| compound | space group | system | theory | remark | result |
|---|---|---|---|---|---|
| diamond cubic Si | - | Tcᵢ, spin state with total moment 0 μB for defect charge +1 and 1 μB for defect charge 0 | HISS | such values missed their lab check | energy released on relaxing charge state +1 from the equilibrium geometry of charge state 0 to its own 0.02 eV; dimensionless Huang–Rhys coupling constant S for the defect relaxing in charge state +1 from its charge 0 geometry 0.61; 1D effective phonon energy ħΩ, charge +1, +1/0 CCD 30 meV; energy released on relaxing charge state 0 from the equilibrium geometry of charge state +1 to its own 0.02 eV; dimensionless Huang–Rhys coupling constant S for the defect relaxing in charge state 0 from its charge +1 geometry 0.60; 1D effective phonon energy ħΩ, charge 0, +1/0 CCD 29 meV |
| diamond-cubic Ge | Fd-3m | Pt on Ge's site, net spin 1 μB at charge -1 and 0 μB at charge -2 | HISS | the spin is unsure; such values missed their lab check | energy released on relaxing charge state -1 from the equilibrium geometry of charge state -2 to its own 0.16 eV; dimensionless Huang–Rhys coupling constant S for the defect relaxing in charge state -1 from its charge -2 geometry 14; 1D effective phonon energy ħΩ, charge -1, -1/-2 CCD 11 meV; energy released on relaxing charge state -2 from the equilibrium geometry of charge state -1 to its own 0.13 eV; dimensionless Huang–Rhys coupling constant S for the defect relaxing in charge state -2 from its charge -1 geometry 14; 1D effective phonon energy ħΩ, charge -2, -1/-2 CCD 10 meV |
| monoclinic HfO2 | P21/c | Ni on Hf's site, net spin 1 μB at charge +1 and 2 μB at charge 0 | DFT-HSE06 | the same atoms are lower as another defect; the spin is unsure; such values missed their lab check | energy released on relaxing charge state +1 from the equilibrium geometry of charge state 0 to its own 0.97 eV; dimensionless Huang–Rhys coupling constant S for the defect relaxing in charge state +1 from its charge 0 geometry 20; 1D effective phonon energy ħΩ, charge +1, +1/0 CCD 42 meV; energy released on relaxing charge state 0 from the equilibrium geometry of charge state +1 to its own 1.20 eV; dimensionless Huang–Rhys coupling constant S for the defect relaxing in charge state 0 from its charge +1 geometry 27; 1D effective phonon energy ħΩ, charge 0, +1/0 CCD 39 meV |
| beta-Ga₂O₃ | C2/m, no. 12 | As_O, O site in a shell of 3 Ga, mean radius 1.91 Å, charge states +3 and +2 with net moments of 0 μB and 1 μB respectively, the +3 state being metastable | DFT-HSE06 | it has rearranged away from the named sites; one charge is never the lowest (negative U); from an extrapolated curve; such values missed their lab check | energy released on relaxing charge state +2 from the equilibrium geometry of charge state +3 to its own 1.86 eV; dimensionless Huang–Rhys coupling constant S for the defect relaxing in charge state +2 from its charge +3 geometry 61 |
| 4H-SiC | - | V_C-Mg_Si associate, hexagonal Si site plus cubic (k) C site, M(q = +1) = 1 μ_B, M(q = 0) = 0 μ_B | DFT-HSE06 | such values missed their lab check | energy released on relaxing charge state +1 from the equilibrium geometry of charge state 0 to its own 0.34 eV; dimensionless Huang–Rhys coupling constant S for the defect relaxing in charge state +1 from its charge 0 geometry 5.4; 1D effective phonon energy ħΩ, charge +1, +1/0 CCD 53 meV; energy released on relaxing charge state 0 from the equilibrium geometry of charge state +1 to its own 0.41 eV; dimensionless Huang–Rhys coupling constant S for the defect relaxing in charge state 0 from its charge +1 geometry 6.1; 1D effective phonon energy ħΩ, charge 0, +1/0 CCD 60 meV |
| beta-Si₃N₄ | - | S_N, N site in a shell of 3 Si, mean radius 1.74 Å, charge states -1 and -2 with net moments of 0 μB and 1 μB respectively, the -1 state being metastable | DFT-r2SCAN | it has rearranged away from the named sites; one charge is never the lowest (negative U); such values missed their lab check | energy released on relaxing charge state -1 from the equilibrium geometry of charge state -2 to its own 1.08 eV; dimensionless Huang–Rhys coupling constant S for the defect relaxing in charge state -1 from its charge -2 geometry 34; 1D effective phonon energy ħΩ, charge -1, -1/-2 CCD 27 meV; energy released on relaxing charge state -2 from the equilibrium geometry of charge state -1 to its own 1.26 eV; dimensionless Huang–Rhys coupling constant S for the defect relaxing in charge state -2 from its charge -1 geometry 38; 1D effective phonon energy ħΩ, charge -2, -1/-2 CCD 29 meV |
| zincblende Si₀.₅Ge₀.₅ | F4̄3m, no. 216 | Mn_Si, alloy with ordered site occupancy, spin-only moment 3 μ_B at charge state 0, 4 μ_B at charge state -1 | DFT-r2SCAN | may be a broken-symmetry spin state; such values missed their lab check | energy released on relaxing charge state 0 from the equilibrium geometry of charge state -1 to its own 0.04 eV; dimensionless Huang–Rhys coupling constant S for the defect relaxing in charge state 0 from its charge -1 geometry 4.6; 1D effective phonon energy ħΩ, charge 0, 0/-1 CCD 9 meV; energy released on relaxing charge state -1 from the equilibrium geometry of charge state 0 to its own 0.06 eV; dimensionless Huang–Rhys coupling constant S for the defect relaxing in charge state -1 from its charge 0 geometry 4.4; 1D effective phonon energy ħΩ, charge -1, 0/-1 CCD 13 meV |
| InGaZnO₄ | P2/m, no. 10 | Fᵢ, ordered-cation model, N↑ − N↓ equivalent to 3 μB at q = +2 and 2 μB at q = +1, q = +1 not in its lowest-energy configuration but a metastable one | HISS | the same atoms are lower as another defect; from an extrapolated curve; such values missed their lab check | energy released on relaxing charge state +2 from the equilibrium geometry of charge state +1 to its own 1.24 eV; dimensionless Huang–Rhys coupling constant S for the defect relaxing in charge state +2 from its charge +1 geometry 44 |
| alpha-GaN | - | Moᵢ, spin state with total moment 3 μB for defect charge +3 and 2 μB for defect charge +2 | DFT-HSE06 | such values missed their lab check | energy released on relaxing charge state +3 from the equilibrium geometry of charge state +2 to its own 0.72 eV; dimensionless Huang–Rhys coupling constant S for the defect relaxing in charge state +3 from its charge +2 geometry 20; 1D effective phonon energy ħΩ, charge +3, +3/+2 CCD 31 meV; energy released on relaxing charge state +2 from the equilibrium geometry of charge state +3 to its own 0.70 eV; dimensionless Huang–Rhys coupling constant S for the defect relaxing in charge state +2 from its charge +3 geometry 20; 1D effective phonon energy ħΩ, charge +2, +3/+2 CCD 30 meV |
| HfZrO4 | Pc | W on Hf's site, net spin 3 μB at charge -1 and 2 μB at charge -2 | DFT-HSE06 | one charge is never the lowest (negative U); from an extrapolated curve; such values missed their lab check | energy released on relaxing charge state -2 from the equilibrium geometry of charge state -1 to its own 1.01 eV; dimensionless Huang–Rhys coupling constant S for the defect relaxing in charge state -2 from its charge -1 geometry 33 |
| wurtzite AlN | P6₃mc, no. 186 | V_Al, spin state with total moment 2 μB for defect charge +1 and 3 μB for defect charge 0 | DFT-HSE06 | may be a broken-symmetry spin state; such values missed their lab check | energy released on relaxing charge state +1 from the equilibrium geometry of charge state 0 to its own 0.45 eV; dimensionless Huang–Rhys coupling constant S for the defect relaxing in charge state +1 from its charge 0 geometry 6.7; 1D effective phonon energy ħΩ, charge +1, +1/0 CCD 51 meV; energy released on relaxing charge state 0 from the equilibrium geometry of charge state +1 to its own 0.45 eV; dimensionless Huang–Rhys coupling constant S for the defect relaxing in charge state 0 from its charge +1 geometry 6.6; 1D effective phonon energy ħΩ, charge 0, +1/0 CCD 51 meV |
| alpha-Al₂O₃ | R3̄c, no. 167 | Os_Al, spin state with total moment 2 μB for defect charge +3 and 3 μB for defect charge +2 | DFT-r2SCAN | one charge would lose its carrier to a band; from an extrapolated curve; such values missed their lab check | energy released on relaxing charge state +3 from the equilibrium geometry of charge state +2 to its own 0.83 eV; dimensionless Huang–Rhys coupling constant S for the defect relaxing in charge state +3 from its charge +2 geometry 11 |
| alpha-quartz SiO₂ | P3₂21, no. 154 | Hᵢ-As_Si associate, spin magnetic moments of 1 and 0 μB in charge states -1 and -2, respectively, metastable in charge state -2 | HISS | it has rearranged away from the named sites; one charge is never the lowest (negative U); the pair isn't bound at some charges; such values missed their lab check | energy released on relaxing charge state -1 from the equilibrium geometry of charge state -2 to its own 1.27 eV; dimensionless Huang–Rhys coupling constant S for the defect relaxing in charge state -1 from its charge -2 geometry 52; 1D effective phonon energy ħΩ, charge -1, -1/-2 CCD 19 meV; energy released on relaxing charge state -2 from the equilibrium geometry of charge state -1 to its own 1.36 eV; dimensionless Huang–Rhys coupling constant S for the defect relaxing in charge state -2 from its charge -1 geometry 51; 1D effective phonon energy ħΩ, charge -2, -1/-2 CCD 21 meV |
| monoclinic ZrO2 | P21/c | Rh on Zr's site, net spin 1 μB at charge -4 and 0 μB at charge -5, in a metastable form at charge -5 | DFT-r2SCAN | one charge is never the lowest (negative U); it has rearranged away from the named sites; one charge would lose its carrier to a band; from an extrapolated curve; such values missed their lab check | energy released on relaxing charge state -5 from the equilibrium geometry of charge state -4 to its own 1.52 eV |